formula	system	method	remark	C_Q (e²qQ/h) of ¹⁷O [MHz]
melt-quenched amorphous InGaZnO4 (quench rate 270 K/ps)	O atom (bonded to 2 In and 2 Zn; 3.20 Å from the defect) at interstitial H (charge -1; as a hydroxyl; nearest metals Zn at 2.5 Å, Ga at 2.6 Å, Zn at 2.6 Å, Ga at 2.8 Å and In at 2.8 Å)	LAK on r2SCAN geometries	such values missed their lab check; a learned potential made the glass; it may ionize in a larger cell; metals trap two of the electrons, and in HSE06 such forms are almost never as stable as charge +1; the sign means little, as η is near 1	-2.01
amorphous In-Ga-Zn oxide (In:Ga:Zn = 1:3:2)	O atom (bonded to 1 In and 2 Ga; 3.49 Å from the defect) at an O vacancy holding two H (charge +2; as one H on metal and a hydroxyl; the missing O was bonded to 1 Ga and 3 Zn; nearest metals Ga at 1.7 Å, Zn at 2.1 Å, Zn at 2.2 Å, Zn at 2.7 Å and Ga at 3.0 Å)	HSE06 on r2SCAN geometries	such values missed their lab check; a learned potential made the glass; includes a lasting rearrangement of the glass	4.24